{"formula": "FeCoPt₄Ni₂", "sg": "#139", "case": "(100) surface, film 9.5 angstroms in thickness", "xc": "DFT (PBEsol)", "E_surf [J m⁻²]": 2.51}
{"formula": "Cu2HgSnTe4", "sg": "I-42m", "case": "Ni substituting for Sn, 1 in 4", "xc": "DFT (PBEsol)", "remark": "doubtful: the moment doesn't fit the electron count, so bands are partly filled on this k-mesh", "total magnetic moment per cell [Bohr magnetons]": 0.501, "largest atomic spin magnetic moment [Bohr magnetons]": 0.233}
{"formula": "Ta₈Sn", "sg": "#139", "case": "(110) surface, film 6.9 angstroms in thickness", "xc": "DFT (r2SCAN)", "workfunction [eV]": 4.87}
{"formula": "ScZn₂Ge", "sg": "#123", "case": "neutral Va_Sc center, 32 atoms per supercell", "xc": "DFT (r2SCAN)", "electronic DOS in a window of about ±0.4 eV centered on the Fermi energy [states/eV per atom]": 0.299}
{"formula": "BaMgAl2", "sg": "C2/m", "xc": "BEEF-vdW", "electronic DOS in a window of about ±0.4 eV centered on the Fermi energy [states/eV per atom]": 0.674}
{"formula": "Hf₂GaN", "sg": "#160", "case": "(11-20) surface, film 9.5 angstroms in thickness", "xc": "r²SCAN+D3(BJ)-ATM", "workfunction [eV]": 3.40}
{"formula": "MgIn₈", "sg": "#139", "case": "(001) surface, film 4.9 angstroms in thickness", "xc": "DFT (PBEsol)", "electronic DOS in a window of about ±0.2 eV centered on the Fermi energy [states/eV per atom]": 0.694}
{"formula": "SrMgPt₂Zn", "sg": "#119", "case": "La_Sr center, substituted fraction x = 1/5", "xc": "WC", "remark": "doubtful: it includes the strain energy of another functional's geometry", "substitution energy [eV]": -0.51}
{"formula": "chalcopyrite CuBSe₂", "sg": "#122", "case": "Ga_B center, substituted fraction x = 1/8", "xc": "hybrid DFT (HSE06)", "calculated largest spacing between adjacent energy levels near the Fermi level [eV]": 2.481, "calculated electronic gap between occupied and empty levels [eV]": 2.481}
{"formula": "Sc₂InN₃", "sg": "#59", "case": "(100) surface, film 9.6 angstroms in thickness", "xc": "DFT (r2SCAN)", "calculated Eg [eV]": 0.45}
{"formula": "Co₃Cu", "sg": "#166", "case": "(11-20) surface, film 4.9 angstroms in thickness", "xc": "DFT (r2SCAN)", "mean distance to the closest neighbouring atom [Å]": 2.373, "film thickness t from the outermost nuclear positions [Å]": 3.627, "shortest interatomic distance [Å]": 2.337}
{"formula": "InGaP₂", "sg": "#166", "case": "neutral In_P center (next to 1 P), 32-atom supercell, referenced to the pure elements", "xc": "BEEF-vdW", "remark": "doubtful", "E_f [eV]": 1.48}